Computed values

| Crystal | Symmetry | Method | Volume per atom [Å^3/atom] |
|---|---|---|---|
| ZnCd3RbPAs2 | Pmm2 | PET-OMAD-S (machine-learned potential) | 24.3 |